{"formula": "FeW3", "sg": "R-3m", "xc": "revTPSS", "remark": "doubtful: it includes the strain energy of another functional's geometry", "formation energy [eV per atom]": 0.2}
{"formula": "Ta6AlSn", "sg": "Pm-3", "xc": "rSCAN", "remark": "doubtful: it includes the strain energy of another functional's geometry", "formation energy [eV per atom]": -0.1}
{"formula": "Zn2Au2LaBa", "sg": "P-3m1", "xc": "r2SCAN+SOC", "formation energy [eV per atom]": -0.7}
{"formula": "VHfP", "sg": "P-62m", "xc": "r²SCAN", "remark": "doubtful", "formation energy [eV per atom]": -1.1}